compound, theory, valence offset (film less substrate) [eV], conduction offset (film less substrate) [eV]
YF3 (010)/ScNiBi (110) junction, r2SCAN+rVV10 with HSE06 band edges, -7.36, 2.75